Computed values

r2SCAN+U+rVV10 gives the (120) surface of wolframite-type zinc molybdate a surface energy of 0.9 J/m2.